Relaxed structures from a DFT study of Ta on Ge's site in Ge4Se3S (P-1)

They can include metastable forms and reference structures, such as a clean host or a free molecule. Learned potentials proposed many of the starting structures, and made any amorphous part.

A periodic cell (Ge31S8Se24Ta, charge +3), relaxed in DD-RSH-CAM:
64
Lattice="-11.7588 0.0165 -0.0215 3.5389 -2.9523 -10.8487 -3.7098 -11.5476 0.0072" pbc="T T T"
Ge -3.604 -10.548 -9.654
Ge -5.973 -13.372 -9.488
Ge -1.071 -7.674 -9.542
Ge -7.018 -7.562 -9.478
Ge -11.746 -13.372 -9.433
Ge -9.35 -10.551 -9.398
Ge 1.343 -4.831 -9.413
Ge -4.547 -4.698 -9.306
Se -6.096 -10.854 -9.207
Se -9.496 -8.001 -9.211
Se -3.609 -8.007 -9.248
Se -1.177 -5.143 -9.203
Se -7.076 -5.022 -9.166
Se -2.46 -13.804 -9.14
Se -0.135 -10.888 -9.084
Se -8.416 -13.748 -8.958
S -3.17 -10.796 -7.221
S -10.037 -5.168 -7.077
S -8.937 -10.791 -6.997
Se -0.742 -8.022 -6.988
Se -6.62 -7.887 -6.979
S -4.067 -5.099 -6.971
Se -1.604 -2.218 -6.937
Ge -2.927 -13.094 -6.826
Se -7.727 -2.146 -6.816
Ge -0.854 -10.511 -6.707
Ge -6.543 -10.436 -6.683
Ge -9.95 -7.576 -6.697
Ge -7.695 -4.76 -6.675
Ge -1.634 -4.814 -6.7
Ge -4.119 -7.463 -6.569
Ge -8.917 -13.112 -6.406
Ta -9.189 -1.325 -4.575
Ge -2.937 -1.346 -4.431
Ge -5.422 -4.048 -4.184
Ge -4.275 -9.748 -4.087
Ge -10.32 -9.614 -4.136
Ge -7.958 -6.919 -4.148
Ge -2.086 -6.912 -4.069
Ge 0.057 -4.023 -4.084
S -9.219 -3.477 -4.062
Se -10.412 -12.235 -4.02
Se -3.827 -12.331 -3.943
Se -5.415 -6.58 -3.884
S -7.934 -9.314 -3.839
S -1.954 -9.297 -3.75
Se -11.335 -6.491 -3.811
S -3.017 -3.677 -3.836
Se -9.283 -0.731 -1.984
Se -3.521 -0.741 -1.91
Se -5.889 -3.629 -1.671
Se -10.776 -9.358 -1.622
Se -4.895 -9.437 -1.628
Se -8.376 -6.505 -1.597
Se -2.512 -6.467 -1.58
Se -11.83 -3.596 -1.61
Ge -7.425 -9.787 -1.498
Ge -6.025 -1.11 -1.479
Ge -13.258 -9.789 -1.439
Ge -5.002 -6.887 -1.364
Ge -2.638 -3.9 -1.386
Ge 0.014 -1.091 -1.371
Ge -10.888 -6.821 -1.285
Ge -8.217 -4.144 -0.691

A periodic cell (Ge31S8Se24Ta, charge +2, net moment 1 μB), relaxed in DD-RSH-CAM:
64
Lattice="-11.7588 0.0165 -0.0215 3.5389 -2.9523 -10.8487 -3.7098 -11.5476 0.0072" pbc="T T T"
Ge -3.579 -10.481 -9.602
Ge -5.946 -13.374 -9.475
Ge -1.104 -7.712 -9.497
Ge -6.987 -7.583 -9.526
Ge -11.736 -13.402 -9.383
Ge -9.339 -10.559 -9.384
Ge 1.383 -4.853 -9.388
Se -3.63 -7.967 -9.252
Ge -4.497 -4.716 -9.343
Se -6.072 -10.854 -9.203
Se -9.486 -8.011 -9.217
Se -1.134 -5.176 -9.195
Se -7.035 -5.036 -9.167
Se -2.442 -13.828 -9.095
Se -8.391 -13.755 -8.976
Se -0.122 -10.92 -9.044
S -3.158 -10.83 -7.184
S -9.988 -5.201 -7.051
S -8.917 -10.802 -6.996
Se -6.567 -7.905 -7.01
S -4.015 -5.145 -7.007
Se -0.7 -8.068 -6.94
Se -1.602 -2.225 -6.928
Ge -2.911 -13.14 -6.758
Se -7.702 -2.173 -6.78
Ge -0.85 -10.555 -6.672
Ge -6.527 -10.437 -6.681
Ge -9.898 -7.622 -6.698
Ge -4.02 -7.554 -6.714
Ge -7.639 -4.808 -6.667
Ge -1.61 -4.824 -6.693
Ge -8.875 -13.143 -6.42
Ta -9.139 -1.23 -4.594
Ge -2.886 -1.325 -4.375
Ge -7.913 -6.942 -4.171
Ge -5.364 -4.048 -4.233
Ge -4.279 -9.751 -4.107
Ge -10.271 -9.648 -4.14
Ge -2.053 -6.919 -4.108
Ge 0.277 -4.027 -4.12
Se -10.324 -12.221 -4.007
Se -3.881 -12.321 -3.91
Se -5.385 -6.571 -3.864
S -9.111 -3.499 -3.926
S -7.884 -9.33 -3.833
S -1.943 -9.318 -3.77
Se -11.305 -6.514 -3.818
S -2.982 -3.67 -3.834
Se -9.271 -0.702 -2.003
Se -3.474 -0.742 -1.853
Se -5.955 -3.596 -1.757
Se -8.374 -6.407 -1.672
Se -4.874 -9.423 -1.631
Se -10.744 -9.35 -1.624
Se -2.488 -6.49 -1.602
Se -11.831 -3.599 -1.629
Ge -7.393 -9.784 -1.49
Ge -8.465 -3.873 -1.501
Ge -5.991 -1.082 -1.491
Ge -13.23 -9.754 -1.443
Ge -4.989 -6.875 -1.352
Ge -2.61 -3.926 -1.406
Ge -10.865 -6.809 -1.309
Ge 0.022 -1.095 -1.35

A periodic cell (Ge31S8Se24Ta, net moment 3 μB), relaxed in DD-RSH-CAM with forces of up to 0.10 eV/Å left:
64
Lattice="-11.7588 0.0165 -0.0215 3.5389 -2.9523 -10.8487 -3.7098 -11.5476 0.0072" pbc="T T T"
Ge -5.822 -13.453 -9.474
Ge -11.739 -13.444 -9.474
Ge -3.515 -10.521 -9.527
Ge -6.967 -7.657 -9.54
Ge -9.341 -10.605 -9.398
Ge -1.072 -7.741 -9.439
Ge -4.468 -4.811 -9.393
Ge 1.401 -4.84 -9.367
Se -8.324 -13.821 -9.153
Se -6.013 -10.92 -9.225
Se -9.472 -8.062 -9.205
Se -3.6 -8.001 -9.206
Se -7.005 -5.124 -9.198
Se -1.112 -5.206 -9.143
Se -2.434 -13.836 -9.027
Se -0.106 -10.977 -9.003
S -3.154 -10.85 -7.124
S -8.849 -10.923 -7.046
Se -6.544 -7.986 -7.026
S -9.936 -5.236 -7.041
S -4.036 -5.15 -7.03
Se -0.67 -8.143 -6.902
Se -7.532 -2.316 -6.943
Se -1.645 -2.22 -6.934
Ge -6.475 -10.525 -6.714
Ge -9.885 -7.653 -6.681
Ge -4.019 -7.56 -6.688
Ge -7.55 -4.897 -6.676
Ge -1.64 -4.786 -6.657
Ge -8.704 -13.32 -6.636
Ge -2.886 -13.17 -6.628
Ge -0.84 -10.668 -6.595
Ta -8.79 -1.308 -4.855
Ge -10.201 -9.732 -4.158
Ge -11.296 -3.985 -4.198
Ge -6.879 -12.655 -4.104
Ge -4.452 -9.671 -4.054
Ge -7.914 -6.919 -4.141
Ge -2.094 -6.878 -4.095
Ge -5.438 -3.934 -4.113
Se -10.111 -12.266 -3.978
S -8.921 -3.643 -3.985
Se -4.385 -12.221 -3.842
S -7.831 -9.315 -3.781
S -2.068 -9.261 -3.789
Se -11.317 -6.521 -3.846
Se -5.399 -6.488 -3.825
S -3.07 -3.529 -3.759
Se -9.396 -0.715 -2.28
Se -10.771 -9.393 -1.68
Se -8.389 -6.413 -1.655
Se -11.82 -3.574 -1.706
Se -6.011 -3.55 -1.659
Se -4.92 -9.333 -1.561
Se -2.505 -6.424 -1.593
Ge -8.551 -3.846 -1.574
Se -3.612 -0.657 -1.624
Ge -13.282 -9.846 -1.537
Ge -7.449 -9.672 -1.408
Ge -10.878 -6.853 -1.353
Ge -2.595 -3.878 -1.399
Ge -0.016 -1.054 -1.435
Ge -6.144 -1.015 -1.439
Ge -5.01 -6.795 -1.319

A periodic cell (Ge31S8Se24Ta, charge -1, net moment 2 μB), relaxed in DD-RSH-CAM with forces of up to 0.13 eV/Å left:
64
Lattice="-11.7588 0.0165 -0.0215 3.5389 -2.9523 -10.8487 -3.7098 -11.5476 0.0072" pbc="T T T"
Ge -5.837 -13.462 -9.453
Ge -11.732 -13.425 -9.451
Ge -6.97 -7.676 -9.528
Ge -9.368 -10.611 -9.364
Ge -3.469 -10.53 -9.437
Ge -1.046 -7.648 -9.401
Ge -4.501 -4.821 -9.428
Ge 1.355 -4.722 -9.353
Se -8.377 -13.825 -9.253
Se -5.988 -10.902 -9.244
Se -9.469 -8.066 -9.194
Se -3.582 -7.99 -9.219
Se -7.032 -5.138 -9.226
Se -1.16 -5.09 -9.182
Se -2.426 -13.739 -8.939
Se -0.118 -10.982 -8.917
S -4.099 -5.134 -7.061
S -8.8 -10.97 -7.042
S -3.177 -10.782 -7.019
Se -6.537 -8.012 -7.028
S -9.945 -5.163 -7.043
Se -1.809 -2.184 -6.963
Se -0.691 -8.015 -6.925
Se -7.471 -2.351 -6.937
Ge -6.434 -10.559 -6.74
Ge -9.974 -7.577 -6.693
Ge -4.017 -7.543 -6.723
Ge -7.542 -4.905 -6.707
Ge -1.709 -4.7 -6.694
Ge -4.865 -1.846 -6.735
Ge -2.718 -13.068 -6.505
Ge -0.867 -10.825 -6.476
Ta -8.712 -1.354 -4.823
Ge 0.473 -3.988 -4.253
Ge -10.193 -9.736 -4.21
Ge -7.918 -6.918 -4.158
Ge -6.881 -12.652 -4.112
Ge -4.469 -9.653 -4.059
Ge -2.093 -6.876 -4.134
Ge -5.445 -3.921 -4.116
Se -10.061 -12.254 -3.957
S -8.91 -3.679 -3.989
Se -11.32 -6.523 -3.86
Se -4.393 -12.197 -3.838
S -7.818 -9.309 -3.785
S -2.079 -9.257 -3.805
Se -5.407 -6.468 -3.814
S -3.078 -3.523 -3.755
Se -9.376 -0.72 -2.28
Se -10.786 -9.388 -1.721
Se -8.399 -6.413 -1.663
Se -11.822 -3.569 -1.749
Se -6.026 -3.549 -1.66
Ge -13.289 -9.837 -1.554
Se -4.93 -9.322 -1.554
Se -2.507 -6.415 -1.608
Ge -8.564 -3.858 -1.563
Se -3.599 -0.633 -1.628
Ge -7.461 -9.647 -1.41
Ge -10.894 -6.854 -1.37
Ge -2.585 -3.874 -1.393
Ge -0.009 -1.059 -1.447
Ge -6.132 -1.007 -1.414
Ge -5.009 -6.782 -1.308

A periodic cell (Ge31S8Se24Ta, charge -3), relaxed in DD-RSH-CAM with forces of up to 0.12 eV/Å left:
64
Lattice="-11.7588 0.0165 -0.0215 3.5389 -2.9523 -10.8487 -3.7098 -11.5476 0.0072" pbc="T T T"
Ge -5.81 -13.519 -9.464
Ge -6.952 -7.738 -9.514
Ge -11.704 -13.446 -9.369
Ge -9.378 -10.633 -9.371
Ge -3.417 -10.591 -9.399
Ge -1.035 -7.632 -9.399
Ge -4.467 -4.85 -9.442
Ge 1.361 -4.662 -9.38
Se -8.366 -13.858 -9.256
Se -5.96 -10.943 -9.274
Se -9.462 -8.072 -9.196
Se -3.572 -8.016 -9.234
Se -7.006 -5.193 -9.232
Se -1.161 -5.07 -9.228
Se -2.404 -13.715 -8.9
Se -0.093 -11.013 -8.87
S -8.779 -11.002 -7.06
S -4.072 -5.179 -7.078
S -9.933 -5.138 -7.076
S -3.165 -10.78 -7.016
Se -6.505 -8.082 -7.021
Se -1.809 -2.226 -6.99
Se -0.698 -7.933 -6.947
Ge -6.398 -10.64 -6.781
Se -7.436 -2.396 -6.841
Ge -3.984 -7.591 -6.744
Ge -10 -7.539 -6.712
Ge -7.514 -4.944 -6.736
Ge -1.667 -4.722 -6.726
Ge -4.846 -1.872 -6.738
Ge -2.615 -13.03 -6.389
Ge -12.601 -10.935 -6.352
Ta -8.657 -1.39 -4.803
Ge 0.486 -3.95 -4.276
Ge -10.229 -9.743 -4.242
Ge -7.925 -6.892 -4.229
Ge -6.949 -12.613 -4.13
Ge -4.497 -9.63 -4.071
Ge -2.128 -6.831 -4.106
Ge -5.483 -3.875 -4.101
S -8.89 -3.73 -4.015
Se -10.046 -12.246 -3.943
Se -11.357 -6.504 -3.859
Se -4.461 -12.166 -3.828
S -7.837 -9.288 -3.8
S -2.118 -9.202 -3.779
Se -5.426 -6.435 -3.825
S -3.11 -3.484 -3.744
Se -9.374 -0.735 -2.324
Se -11.833 -3.532 -1.767
Se -10.802 -9.383 -1.741
Se -8.427 -6.406 -1.689
Ge -13.306 -9.853 -1.557
Se -4.956 -9.289 -1.575
Se -2.545 -6.367 -1.589
Ge -8.597 -3.866 -1.581
Se -6.056 -3.511 -1.643
Se -3.637 -0.601 -1.619
Ge -0.017 -1.018 -1.454
Ge -7.484 -9.61 -1.424
Ge -10.909 -6.846 -1.369
Ge -2.6 -3.819 -1.391
Ge -6.156 -0.951 -1.368
Ge -5.053 -6.755 -1.314

A periodic cell (Ge31S8Se24Ta, charge +1), relaxed in DD-RSH-CAM:
64
Lattice="-11.7588 0.0165 -0.0215 3.5389 -2.9523 -10.8487 -3.7098 -11.5476 0.0072" pbc="T T T"
Ge -3.569 -10.477 -9.573
Ge -1.105 -7.7 -9.483
Ge -6.991 -7.602 -9.527
Ge -11.76 -13.391 -9.399
Ge -5.917 -13.393 -9.448
Ge -9.366 -10.567 -9.375
Ge 1.374 -4.815 -9.376
Ge -4.498 -4.737 -9.36
Se -3.638 -7.955 -9.264
Se -6.071 -10.868 -9.215
Se -9.495 -8.016 -9.212
Se -1.14 -5.159 -9.19
Se -7.036 -5.059 -9.17
Se -8.388 -13.763 -9.036
Se -2.45 -13.804 -9.039
Se -0.138 -10.926 -9.004
S -3.189 -10.804 -7.168
S -8.895 -10.834 -6.999
Se -6.561 -7.927 -7.012
S -9.991 -5.198 -7.04
S -4.026 -5.142 -7.02
Se -0.719 -8.067 -6.938
Se -1.606 -2.214 -6.906
Se -7.676 -2.192 -6.795
Ge -2.86 -13.123 -6.655
Ge -6.503 -10.464 -6.694
Ge -9.932 -7.625 -6.693
Ge -4.016 -7.553 -6.727
Ge -7.639 -4.812 -6.66
Ge -1.622 -4.803 -6.685
Ge -0.891 -10.599 -6.599
Ge -8.821 -13.191 -6.48
Ta -9.095 -1.269 -4.636
Ge -2.902 -1.32 -4.337
Ge -10.245 -9.741 -4.173
Ge -7.915 -6.957 -4.165
Ge 0.363 -4.053 -4.171
Ge -5.383 -4.034 -4.192
Ge -4.305 -9.772 -4.117
Ge -2.058 -6.938 -4.118
Se -10.262 -12.289 -4.018
Se -3.906 -12.324 -3.923
Se -5.39 -6.566 -3.854
S -9.089 -3.526 -3.911
S -7.864 -9.342 -3.829
S -1.971 -9.331 -3.78
Se -11.31 -6.567 -3.84
S -2.997 -3.668 -3.818
Se -9.256 -0.702 -2.04
Se -3.476 -0.742 -1.81
Se -10.747 -9.384 -1.655
Se -8.381 -6.432 -1.67
Se -11.817 -3.62 -1.663
Se -5.957 -3.614 -1.727
Se -4.886 -9.432 -1.629
Se -2.488 -6.5 -1.606
Ge -13.234 -9.777 -1.456
Ge -7.405 -9.782 -1.48
Ge -8.483 -3.891 -1.507
Ge -5.999 -1.092 -1.496
Ge -2.589 -3.94 -1.402
Ge 0.047 -1.119 -1.373
Ge -4.987 -6.886 -1.344
Ge -10.874 -6.849 -1.34

A periodic cell (Ge31S8Se24Ta, charge +1, net moment 2 μB), relaxed in DD-RSH-CAM:
64
Lattice="-11.7588 0.0165 -0.0215 3.5389 -2.9523 -10.8487 -3.7098 -11.5476 0.0072" pbc="T T T"
Ge -3.57 -10.485 -9.597
Ge -5.932 -13.402 -9.486
Ge -1.105 -7.715 -9.489
Ge -6.986 -7.6 -9.535
Ge -11.739 -13.398 -9.384
Ge -9.362 -10.571 -9.38
Ge 1.39 -4.856 -9.384
Ge -4.501 -4.755 -9.369
Se -6.066 -10.881 -9.223
Se -9.49 -8.024 -9.2
Se -3.631 -7.973 -9.247
Se -1.126 -5.18 -9.183
Se -7.033 -5.066 -9.157
Se -2.451 -13.83 -9.103
Se -8.393 -13.785 -9.041
Se -0.132 -10.928 -8.984
S -3.184 -10.83 -7.185
S -8.895 -10.838 -7.01
Se -6.559 -7.952 -7.021
S -9.983 -5.192 -7.04
S -4.02 -5.141 -7.019
Se -0.715 -8.077 -6.93
Se -1.617 -2.228 -6.937
Ge -2.917 -13.151 -6.76
Se -7.678 -2.227 -6.811
Ge -6.5 -10.481 -6.696
Ge -9.918 -7.611 -6.683
Ge -4.025 -7.551 -6.711
Ge -1.618 -4.826 -6.678
Ge -0.882 -10.572 -6.587
Ge -7.623 -4.835 -6.62
Ge -8.842 -13.199 -6.489
Ta -12.802 -12.799 -4.671
Ge -2.897 -1.296 -4.318
Ge -10.25 -9.708 -4.162
Ge -7.914 -6.96 -4.157
Ge -5.398 -4.011 -4.173
Ge -4.307 -9.74 -4.1
Ge -2.063 -6.905 -4.091
Ge 0.403 -4.034 -4.128
Se -10.263 -12.264 -4.034
Se -3.934 -12.304 -3.902
Se -5.391 -6.547 -3.851
S -9.019 -3.596 -3.92
S -7.867 -9.355 -3.831
S -1.981 -9.291 -3.755
Se -11.305 -6.546 -3.828
S -3.003 -3.65 -3.811
Se -9.269 -0.715 -2.049
Se -3.477 -0.727 -1.819
Se -10.746 -9.388 -1.652
Se -8.375 -6.433 -1.665
Se -5.975 -3.602 -1.711
Se -4.879 -9.409 -1.619
Se -2.496 -6.466 -1.589
Se -11.818 -3.61 -1.644
Ge -7.398 -9.768 -1.478
Ge -8.524 -3.882 -1.524
Ge -6.014 -1.085 -1.513
Ge -13.236 -9.794 -1.447
Ge -2.602 -3.914 -1.4
Ge 0.053 -1.106 -1.362
Ge -10.864 -6.854 -1.331
Ge -4.995 -6.867 -1.344

A periodic cell (Ge31S8Se24Ta, charge -3, net moment 2 μB), relaxed in DD-RSH-CAM with forces of up to 0.14 eV/Å left:
64
Lattice="-11.7588 0.0165 -0.0215 3.5389 -2.9523 -10.8487 -3.7098 -11.5476 0.0072" pbc="T T T"
Ge -5.823 -13.492 -9.458
Ge -6.976 -7.701 -9.522
Ge -4.499 -4.825 -9.452
Ge -11.738 -13.417 -9.443
Ge -9.394 -10.644 -9.373
Ge -3.422 -10.551 -9.42
Ge -1.05 -7.616 -9.424
Ge 1.352 -4.682 -9.426
Se -8.372 -13.837 -9.282
Se -5.955 -10.92 -9.258
Se -7.035 -5.163 -9.253
Se -9.477 -8.078 -9.208
Se -3.58 -8 -9.241
Se -1.174 -5.045 -9.232
Se -2.42 -13.739 -8.964
Se -0.115 -10.99 -8.924
S -4.095 -5.159 -7.074
S -9.943 -5.144 -7.091
S -8.769 -11.017 -7.05
S -3.193 -10.774 -7.004
Se -6.517 -8.03 -7.023
Se -0.707 -7.951 -6.967
Se -1.866 -2.191 -6.969
Se -7.409 -2.385 -6.897
Ge -6.414 -10.592 -6.757
Ge -3.987 -7.575 -6.732
Ge -10.006 -7.543 -6.718
Ge -7.542 -4.919 -6.733
Ge -1.704 -4.696 -6.722
Ge -4.79 -1.895 -6.726
Ge -2.664 -13.05 -6.381
Ge -0.94 -10.911 -6.354
Ta -8.653 -1.391 -4.824
Ge 0.48 -3.949 -4.25
Ge -10.194 -9.765 -4.217
Ge -7.917 -6.922 -4.165
Ge -6.938 -12.617 -4.095
Ge -4.483 -9.637 -4.089
Ge -2.116 -6.843 -4.122
Ge -5.456 -3.885 -4.145
S -8.916 -3.701 -3.983
Se -10.029 -12.27 -3.903
Se -11.344 -6.509 -3.872
Se -4.443 -12.179 -3.841
S -7.814 -9.308 -3.759
S -2.096 -9.222 -3.802
Se -5.413 -6.449 -3.816
S -3.093 -3.493 -3.751
Se -9.358 -0.74 -2.29
Se -10.792 -9.389 -1.727
Se -8.409 -6.435 -1.656
Se -11.833 -3.539 -1.745
Se -6.033 -3.54 -1.667
Ge -13.301 -9.859 -1.551
Se -4.914 -9.308 -1.574
Se -2.517 -6.391 -1.592
Ge -8.562 -3.869 -1.553
Se -3.6 -0.626 -1.586
Ge -0.015 -1.015 -1.46
Ge -7.434 -9.635 -1.37
Ge -10.907 -6.857 -1.375
Ge -2.599 -3.845 -1.379
Ge -5.016 -6.774 -1.294
Ge -6.132 -1.003 -1.341

A periodic cell (Ge31S8Se24Ta, charge -2, net moment 3 μB), relaxed in DD-RSH-CAM with forces of up to 0.14 eV/Å left:
64
Lattice="-11.7588 0.0165 -0.0215 3.5389 -2.9523 -10.8487 -3.7098 -11.5476 0.0072" pbc="T T T"
Ge -5.853 -13.468 -9.468
Ge -11.744 -13.428 -9.463
Ge -6.972 -7.687 -9.527
Ge -3.46 -10.526 -9.413
Ge -1.052 -7.624 -9.419
Ge -4.516 -4.815 -9.445
Ge 1.352 -4.718 -9.39
Se -8.398 -13.822 -9.283
Ge -9.375 -10.627 -9.346
Se -5.983 -10.901 -9.244
Se -9.473 -8.07 -9.195
Se -3.587 -7.986 -9.225
Se -7.047 -5.151 -9.248
Se -1.17 -5.058 -9.204
Se -2.436 -13.753 -8.975
Se -0.126 -10.982 -8.918
S -9.943 -5.146 -7.058
S -4.105 -5.145 -7.069
S -8.79 -10.996 -7.029
S -3.193 -10.768 -7.002
Se -6.528 -8.013 -7.025
Se -0.697 -7.989 -6.953
Se -1.905 -2.177 -6.973
Se -7.458 -2.361 -6.936
Ge -6.428 -10.565 -6.74
Ge -9.99 -7.553 -6.697
Ge -4.004 -7.559 -6.72
Ge -7.545 -4.906 -6.721
Ge -1.729 -4.684 -6.707
Ge -4.809 -1.876 -6.73
Ge -2.745 -13.104 -6.464
Ge -0.897 -10.853 -6.468
Ta -8.683 -1.363 -4.819
Ge -11.247 -3.944 -4.277
Ge -10.185 -9.769 -4.211
Ge -7.916 -6.919 -4.152
Ge -6.899 -12.635 -4.102
Ge -4.47 -9.644 -4.073
Ge -2.092 -6.863 -4.139
Ge -5.449 -3.906 -4.142
S -8.894 -3.679 -3.955
Se -10.032 -12.278 -3.912
Se -4.396 -12.191 -3.852
Se -11.321 -6.519 -3.871
S -7.809 -9.31 -3.766
S -2.083 -9.243 -3.814
Se -5.404 -6.464 -3.82
S -3.086 -3.511 -3.757
Se -9.369 -0.718 -2.274
Se -10.79 -9.393 -1.72
Se -11.813 -3.553 -1.748
Se -6.005 -3.554 -1.663
Se -4.919 -9.308 -1.555
Se -8.399 -6.437 -1.645
Se -2.509 -6.409 -1.607
Se -3.574 -0.636 -1.602
Ge -13.294 -9.843 -1.549
Ge -8.536 -3.873 -1.534
Ge -0.01 -1.041 -1.455
Ge -7.441 -9.65 -1.381
Ge -10.898 -6.862 -1.376
Ge -2.578 -3.868 -1.392
Ge -6.112 -1.021 -1.372
Ge -5.01 -6.768 -1.305

A periodic cell (Ge31S8Se24Ta, charge -2, net moment 1 μB), relaxed in DD-RSH-CAM:
64
Lattice="-11.7588 0.0165 -0.0215 3.5389 -2.9523 -10.8487 -3.7098 -11.5476 0.0072" pbc="T T T"
Ge -5.825 -13.478 -9.454
Ge -6.98 -7.694 -9.523
Ge -11.735 -13.428 -9.42
Ge -9.381 -10.621 -9.373
Ge -3.451 -10.539 -9.447
Ge -1.054 -7.632 -9.406
Ge -4.5 -4.819 -9.426
Ge 1.347 -4.69 -9.373
Se -8.37 -13.826 -9.253
Se -5.978 -10.914 -9.255
Se -9.475 -8.068 -9.198
Se -3.588 -7.985 -9.23
Se -7.036 -5.156 -9.219
Se -1.172 -5.074 -9.2
Se -2.425 -13.735 -8.931
Se -0.105 -10.998 -8.907
S -9.954 -5.16 -7.066
S -4.1 -5.146 -7.061
S -8.789 -10.993 -7.05
S -3.183 -10.784 -7.035
Se -6.53 -8.019 -7.025
Se -1.796 -2.191 -6.979
Se -0.7 -7.974 -6.946
Se -7.425 -2.362 -6.897
Ge -6.429 -10.577 -6.756
Ge -9.995 -7.566 -6.699
Ge -4.009 -7.556 -6.73
Ge -7.543 -4.902 -6.706
Ge -1.703 -4.692 -6.704
Ge -4.841 -1.869 -6.727
Ge -2.626 -13.026 -6.439
Ge -0.913 -10.881 -6.39
Ta -8.676 -1.373 -4.836
Ge 0.458 -3.978 -4.263
Ge -10.2 -9.749 -4.211
Ge -7.913 -6.928 -4.172
Ge -6.915 -12.634 -4.105
Ge -4.471 -9.656 -4.084
Ge -2.094 -6.863 -4.128
Ge -5.457 -3.907 -4.117
S -8.92 -3.703 -4.026
Se -10.046 -12.258 -3.924
Se -11.326 -6.522 -3.859
Se -4.439 -12.192 -3.829
S -7.818 -9.309 -3.777
S -2.085 -9.24 -3.795
Se -5.405 -6.463 -3.816
S -3.09 -3.507 -3.753
Se -9.373 -0.742 -2.302
Se -11.824 -3.553 -1.75
Se -10.771 -9.39 -1.721
Se -8.404 -6.419 -1.674
Se -6.033 -3.533 -1.661
Ge -13.286 -9.857 -1.558
Se -4.911 -9.318 -1.581
Se -2.511 -6.403 -1.605
Ge -8.57 -3.86 -1.6
Se -3.62 -0.629 -1.605
Ge -0.024 -1.033 -1.452
Ge -7.442 -9.64 -1.404
Ge -10.898 -6.855 -1.369
Ge -2.587 -3.856 -1.392
Ge -6.143 -0.985 -1.368
Ge -5.01 -6.786 -1.308

A periodic cell (Ge31S8Se24Ta, net moment 3 μB), relaxed in DD-RSH-CAM:
64
Lattice="-11.7588 0.0165 -0.0215 3.5389 -2.9523 -10.8487 -3.7098 -11.5476 0.0072" pbc="T T T"
Ge -11.785 -13.404 -9.489
Ge -3.484 -10.521 -9.454
Ge -6.983 -7.647 -9.536
Ge -5.841 -13.443 -9.447
Ge -9.35 -10.6 -9.379
Ge -1.066 -7.664 -9.418
Ge -4.509 -4.799 -9.414
Ge 1.343 -4.737 -9.36
Se -8.371 -13.806 -9.239
Se -5.997 -10.886 -9.234
Se -9.475 -8.059 -9.209
Se -3.593 -7.987 -9.214
Se -7.049 -5.105 -9.226
Se -1.168 -5.113 -9.156
Se -0.12 -10.947 -8.97
Se -2.456 -13.756 -8.932
S -8.809 -10.959 -7.042
S -3.156 -10.806 -7.023
Se -6.554 -7.952 -7.025
S -9.955 -5.197 -7.048
S -4.104 -5.122 -7.047
Se -7.471 -2.275 -6.95
Se -0.679 -8.066 -6.918
Se -1.791 -2.15 -6.939
Ge -6.455 -10.514 -6.734
Ge -9.931 -7.612 -6.69
Ge -4.03 -7.525 -6.706
Ge -7.568 -4.866 -6.72
Ge -1.722 -4.679 -6.676
Ge -4.861 -1.826 -6.719
Ge -2.751 -13.086 -6.485
Ge -0.838 -10.714 -6.543
Ta -8.727 -1.407 -4.811
Ge -10.185 -9.732 -4.187
Ge 0.417 -4.011 -4.25
Ge -4.462 -9.673 -4.071
Ge -7.907 -6.935 -4.138
Ge -2.082 -6.894 -4.141
Ge -5.425 -3.948 -4.138
Ge -3.172 -1.12 -4.117
S -8.959 -3.646 -3.992
Se -10.1 -12.257 -3.942
Se -4.393 -12.215 -3.851
Se -11.313 -6.531 -3.857
S -7.819 -9.321 -3.775
S -2.064 -9.283 -3.821
Se -5.393 -6.494 -3.814
S -3.063 -3.54 -3.764
Se -9.372 -0.725 -2.287
Se -10.769 -9.38 -1.702
Se -11.809 -3.569 -1.745
Se -5.993 -3.56 -1.668
Ge -13.269 -9.833 -1.562
Se -4.909 -9.335 -1.557
Se -8.386 -6.43 -1.648
Se -2.493 -6.447 -1.615
Ge -8.503 -3.881 -1.55
Se -3.596 -0.661 -1.623
Ge -0.02 -1.057 -1.456
Ge -7.439 -9.673 -1.398
Ge -10.89 -6.846 -1.359
Ge -2.572 -3.9 -1.399
Ge -6.121 -1.025 -1.396
Ge -4.993 -6.797 -1.303
